At the DFT-PBEsol level, SnSi5Ge5C (space group Pm) (-2% uniaxial strain along [100]) shows a density of states within about 0.4 eV of the Fermi energy of 0.126 states/eV per atom, an energy relative to the unstrained structure of 3.186 meV/atom and an axial stress under uniaxial loading (tensile positive) of -2.440 GPa. At the vdW-DF-cx level, In3Na5O4 (space group C2/m) shows a density of states within about 0.4 eV of the Fermi energy of 0.156 states/eV per atom. At the DFT-PBEsol level, Li2Fe3TeO8 (space group P63mc, #186) (biaxially strained by +1.5% in the (0001) plane) shows a density of states within about 0.4 eV of the Fermi energy of 0.525 states/eV per atom, a spin polarisation of the electronic states near the Fermi level of -36.56 % and a largest on-site spin moment of 3.690 μB. According to DFT-PBEsol, Fe3CoNi8 (space group Pmmm) has a density of states within about 0.4 eV of the Fermi energy of 0.824 states/eV per atom, a spin polarisation of the electronic states near the Fermi level of -54.40 % and a largest on-site spin moment of 2.833 μB. According to PBEsol+SOC, SiNb2N3 (space group P-3m1, #164) has a density of states within about 0.4 eV of the Fermi energy of 0.332 states/eV per atom. According to LAK, Hf2Ni3Si4 (space group Cmce, #64) has a density of states within about 0.4 eV of the Fermi energy of 0.357 states/eV per atom. At the DFT-PBE level, TiVGa5 (space group Pmc21, #26) (+2% biaxial strain parallel to (010), zero out-of-plane strain) shows a density of states within about 0.4 eV of the Fermi energy of 0.540 states/eV per atom, an energy relative to the unstrained structure of 9.728 meV/atom and an average in-plane stress (σ_xx + σ_yy)/2 (tensile > 0) of 4.705 GPa. According to DFT-PBEsol, HfSi (space group P63/mmc) (started as wurtzite) has a density of states within about 0.4 eV of the Fermi energy of 0.210 states/eV per atom. According to DFT-PBE, Ti4NiP (space group P4/mcc, #124) has a density of states within about 0.4 eV of the Fermi energy of 1.032 states/eV per atom. According to SCAN, IrNi3Si4 (space group Cc) (+1.6% uniaxial strain along [001]) has a density of states within about 0.4 eV of the Fermi energy of 0.256 states/eV per atom. According to SCAN, In3Cu5O4 (space group Cm) (at 4.5 GPa) (remark: doubtful) has a density of states within about 0.4 eV of the Fermi energy of 0.176 states/eV per atom. At the rev-vdW-DF2 level, LaYRh6Ga4 (space group P6/mmm, #191) (remark: doubtful) shows a density of states within about 0.4 eV of the Fermi energy of 0.525 states/eV per atom. According to DFT-r2SCAN, Ti8CN3 (space group C222) (+2.4% biaxial strain in the (001) plane) has a density of states within about 0.4 eV of the Fermi energy of 0.482 states/eV per atom, an energy relative to the unstrained structure of 13.50 meV/atom and an average in-plane stress (σ_xx + σ_yy)/2 (tensile > 0) of 7.059 GPa. At the DFT-PBEsol level, V2WMoTe8 (space group Pmm2, #25) (biaxially strained by +1.5% in the (010) plane) (remark: doubtful) shows a density of states within about 0.4 eV of the Fermi energy of 0.529 states/eV per atom. At the DFT-r2SCAN level, Bi8Se3Te (space group P3m1, #156) shows a density of states within about 0.4 eV of the Fermi energy of 0.461 states/eV per atom. At the PBE+D3(BJ) level, Cu3Zn3OS5 (space group P3m1, #156) (external pressure of 2 GPa) shows a density of states within about 0.4 eV of the Fermi energy of 0.231 states/eV per atom.